Computed values

Crystal; Space group; System; Functional; Remark; ²⁷Al nuclear quadrupole coupling constant (NQCC) [MHz]; Spin density integrated over the atom's Voronoi cell [electrons]
α-Al2O3; R-3c; Si on Al's site, charge 0, spin 1/2, about C3 symmetry, nucleus: Al with 6 O at 1.85 to 1.97 Å, 3.14 Å from the atom with the most spin, mean of 3 alike; DD-PBE0 on HSE06 geometries; this charge is never the stable one; 1.91; 0.002